Computed values

Formula  Space group  Method  max. long-lived d moment (PM state) [Bohr magnetons]  Maximum short-time (τ = 0) d-shell moment [Bohr magnetons]  Quasiparticle mass renormalisation
NbRu2Al  P4/mmm  PBEsol+DMFT  0.040  1.675  1.090